Calculated properties

(0001) face of ruthenium with 25% of its hcp hollows filled by oxygen in a 2×2 superstructure, C atom (in CH3; bonded to 3 H, and to 3 Ru of the surface) of reacted AlHMe2 (split into CH4Al (on O and Ru) and CH3 (on Ru)), θ = 0.99 nm⁻² by RPBE ΔSCF on r2SCAN+rVV10 geometries (remark: not checked against measurements; other products may be lower) => core-level C 1s binding-energy shift (relative to C bonded to 3 H and Al in gaseous AlHMe2, after adding the adsorbate-free surface's work function) -0.66 eV
hydroxyl-covered monoclinic HfO₂(1̄11) with OH densities of 2.3 nm⁻² (terminal) and 2.3 nm⁻² (bridging), C atom (in C5H6HfO; bonded to H, 2 C and Hf; one of 5 alike) of the adsorbed product of the step (O)2Hf(C5H5)(NMe2)* + H2O → (O)2Hf(C5H5)(OH)* + HNMe2 (earlier: HfCp(NMe2)3 binds at O-H and loses NMe2 as HNMe2, then the grafted group loses NMe2 as HNMe2 to another O-H), θ = 0.76 nm⁻² by HSE06 ΔSCF on r2SCAN+rVV10 geometries (remark: not checked against measurements; the product may have lower forms) => C 1s chemical shift ΔE_b against C with H, 2 C and Hf neighbours in HfCp(NMe2)3 vapour -0.15 eV
clean NiAl(110) surface, C atom (bonded to O and Mo; one of 4 alike) of intact adsorbed Mo(CO)6, θ = 1.08 nm⁻² by r2SCAN ΔSCF on r2SCAN+rVV10 geometries (remark: not checked against measurements; at best metastable, as a reacted form is lower) => C 1s core-level shift (work function of the adsorbate-free surface added) with respect to C bound to O and Mo in gaseous molybdenum hexacarbonyl -2.35 eV, initial-state part of the C 1s shift (relative to C bonded to O and Mo in gaseous hexacarbonylmolybdenum, after adding the adsorbate-free surface's work function) 0.35 eV, final-state (screening) part of the C 1s shift (relative to C bonded to O and Mo in gaseous hexacarbonylmolybdenum, after adding the adsorbate-free surface's work function) -2.70 eV
Si(100)-(2×1):H with H–Si–Si–H dimers, C atom (in C11H21O2; bonded to H, O and 2 C) of reacted 2,2,6,6-tetramethyl-3,5-heptanedione (enol) (turned into C11H21O2 (with H from the slab, on Si)), θ = 0.42 nm⁻² by PBEsol ΔSCF on r2SCAN+rVV10 geometries (remark: not checked against measurements; other products may be lower) => core-level C 1s binding-energy shift (relative to C bonded to O and 2 C in gaseous Hthd, 1.25, 1.43 and 1.53 Å from its heavy neighbours) -1.52 eV
clean α-Al₂O₃(0001) slab, C atom (in CH3; bonded to 3 H, and to Al of the surface) of reacted AlMe2(OiPr) (split into C4H10AlO (on Al and O) and CH3 (on Al)), θ = 0.73 nm⁻² by HSE06 ΔSCF on r2SCAN+rVV10 geometries (remark: not checked against measurements; other products may be lower) => chemical shift of the carbon 1s binding energy relative to carbon bound to 3 H and Al in dimethylaluminium isopropoxide vapour -0.71 eV
dried amorphous SiO₂ substrate with exposed, strained silicon sites and 1.4 × 10¹⁴ free OH groups per cm², C atom (in C2H5; bonded to 3 H and C) of reacted AlEt3 (split into C4H10Al (on O) and C2H5 (on Si)), θ = 0.69 nm⁻² by PBEsol ΔSCF on r2SCAN+rVV10 geometries (remark: not checked against measurements; one small patch, and a learned potential made the glass; the surface is metastable, as it has a lower form; other products may be lower) => carbon 1s core-electron binding energy shift (ΔCEBE) relative to the C site bonded to 3 H and one C in gaseous Al(C2H5)3 0.23 eV
pristine CoSi₂(111) terminated by a complete Si–Co–Si triple layer, C atom (bonded to 3 H and N; one of 3 alike) of intact adsorbed NMe3, θ = 0.91 nm⁻² by RPBE ΔSCF on r2SCAN+rVV10 geometries (remark: not checked against measurements) => core-level C 1s binding-energy shift (relative to C bonded to 3 H and N in gaseous NMe3, after adding the adsorbate-free surface's work function) -0.34 eV
β-Si₃N₄(0001) surface with 6.0 NH₂ and 6.0 NH groups per nm², C atom (in C5H15N2Si; bonded to 3 H and N; one of 4 alike) of the adsorbed product of the step N-H* + SiMe2(NMe2)2 → N-SiMe(NMe2)2* + CH4, θ = 0.67 nm⁻² by HSE06 ΔSCF on r2SCAN+rVV10 geometries (remark: not checked against measurements; the product may have lower forms) => C 1s binding energy shift relative to C bonded to 3 H and one N in gas-phase SiMe2(NMe2)2 -1.17 eV